the reaction MeCpH* → (MeCp)* + H* on Ir(111) (MeCpH: 1-methylcyclopentadiene) was studied in harmonic transition-state theory on optB88-vdW//rev-vdW-DF2 (remark: the same calculation in rev-vdW-DF2 missed its lab check on barriers), where its decadic logarithm of the forward rate coefficient in s⁻¹ at 200 °C equals 6.8, its decadic logarithm of the forward rate coefficient in s⁻¹ at 300 °C equals 8.0, its decadic logarithm of the forward rate coefficient in s⁻¹ at 400 °C equals 8.8, its log10 of the reverse rate constant in s⁻¹ at 300 °C, per site at unit coverages equals 4.3 and its log₁₀ of the surface reaction probability per collision from the gas phase at 300 °C equals 0.0.
the cyclo[CH(SiCl$_3$)CHCHCHCH](a) → cyclo[CH(SiCl$_2$)CHCHCHCH](a) + Cl(a) step on a NbSi$_2$(10$\bar{1}$2) slab with Si termination was studied in harmonic transition-state theory on rev-vdW-DF2 (remark: this method missed its lab check on barriers; the surface itself rearranges), where its decadic logarithm of the forward rate coefficient in s⁻¹ at 200 °C equals -0.8, its decadic logarithm of the forward rate coefficient in s⁻¹ at 300 °C equals 1.7, its decadic logarithm of the forward rate coefficient in s⁻¹ at 400 °C equals 3.4, its log10 of the reverse rate constant in s⁻¹ at 300 °C, per site at unit coverages equals -6.3 and its log₁₀ of the surface reaction probability per collision from the gas phase at 300 °C equals -5.8.